{"formula": "Ga7AlAs2Sb6", "sg": "Cm", "case": "neutral O interstitial, 32-atom cell, from the pure elements", "xc": "PBEsol", "formation energy E_f [eV]": -2.0}
{"formula": "GeIn4S3", "sg": "#139", "case": "v_In⁰ (next to 1 Ge and 5 S), relative to the pure elements, supercell of 32 atoms", "xc": "HSE06", "remark": "doubtful: it includes the strain energy of another functional's geometry", "formation energy E_f [eV]": 0.1}
{"formula": "B12BaY", "sg": "#225", "case": "v_B⁰, relative to the pure elements, supercell of 56 atoms", "xc": "r²SCAN", "formation energy E_f [eV]": 4.0}
{"formula": "La2Pt3PdSn2", "sg": "P3m1", "case": "neutral Pd vacancy, 32-atom cell, from the pure elements", "xc": "r²SCAN", "formation energy E_f [eV]": 0.8}
{"formula": "Ca3Pt4Y", "sg": "#139", "case": "Ca_Y⁰, relative to the pure elements, supercell of 32 atoms", "xc": "HSE06", "remark": "doubtful: it includes the strain energy of another functional's geometry", "formation energy E_f [eV]": 1.0}
{"formula": "BaGa2Ir", "sg": "#194", "case": "v_Ba⁰, relative to the pure elements, supercell of 32 atoms", "xc": "MS1", "remark": "doubtful: it includes the strain energy of another functional's geometry", "formation energy E_f [eV]": 2.4}
{"formula": "AuPd", "sg": "#51", "case": "Pd_Au⁰, Au-rich environment, 32 atoms per supercell", "xc": "HSE06", "remark": "doubtful: it includes the strain energy of another functional's geometry", "formation energy E_f [eV]": 0.6}
{"formula": "Ni2GaS3", "sg": "Cc", "case": "neutral S-on-Ni antisite (site 1 of 2), 36-atom cell, from the pure elements", "xc": "WC", "remark": "doubtful: it includes the strain energy of another functional's geometry", "formation energy E_f [eV]": 1.4}
{"formula": "C2SbSiTi4", "sg": "#187", "case": "Ti_Sb⁰, relative to the pure elements, supercell of 32 atoms", "xc": "MS-B86bl", "remark": "doubtful: it includes the strain energy of another functional's geometry", "formation energy E_f [eV]": 0.4}
{"formula": "Ge4Ni5PdPt", "sg": "#156", "case": "Pt_Ge⁰ (7-fold site), relative to the pure elements, supercell of 33 atoms", "xc": "HSE06", "remark": "doubtful: it includes the strain energy of another functional's geometry", "formation energy E_f [eV]": 1.7}
{"formula": "Y8P3Se4S", "sg": "R-3m", "case": "neutral P interstitial, 32-atom cell, from the pure elements", "xc": "HSE06", "remark": "doubtful: it includes the strain energy of another functional's geometry", "formation energy E_f [eV]": 2.0}
{"formula": "PPt5Sc", "sg": "#123", "case": "v_Pt⁰ (12-fold site), relative to the pure elements, supercell of 28 atoms", "xc": "BEEF-vdW", "formation energy E_f [eV]": 1.7}
{"formula": "ordered LaPd2In0.5Al1.5", "sg": "#21", "case": "v_Pd⁰ (site 2 of 3), relative to the pure elements, supercell of 30 atoms", "xc": "r2SCAN-L", "remark": "doubtful: it includes the strain energy of another functional's geometry", "formation energy E_f [eV]": 1.6}
{"formula": "Ni2Si6Ti", "sg": "#164", "case": "v_Si⁰ (next to 1 Ni, 3 Si and 3 Ti), relative to the pure elements, supercell of 36 atoms", "xc": "PET-OMat-S (machine-learned potential)", "formation energy E_f [eV]": 1.5}
{"formula": "Ta2MoAlN2", "sg": "P21/m", "case": "neutral Al-on-Ta antisite (site 2 of 2), 24-atom cell, from the pure elements", "xc": "HSE06", "remark": "doubtful: it includes the strain energy of another functional's geometry", "formation energy E_f [eV]": 0.1}
{"formula": "Mg2Hg5Te7", "sg": "Cm", "case": "neutral Mg vacancy (site 2 of 2), 42-atom cell, from the pure elements", "xc": "vdW-DF3-opt2", "remark": "doubtful: it includes the strain energy of another functional's geometry", "formation energy E_f [eV]": 3.4}